Formula	Symmetry	Case	experiment	Functional	Result
SnCl2 (tin(II) chloride)	C2/m, monoclinic	-	SnCl2 (Pnma): band gap 3.9 eV	TASK	computed band gap 3.22 eV
(101) ordered Ta0.8Nb0.2W surface	P4/mmm, tetragonal	9.4-Å-thick slab	-	PET-MAD-S 1.6 (machine-learned potential)	surface energy 3.46 J/m2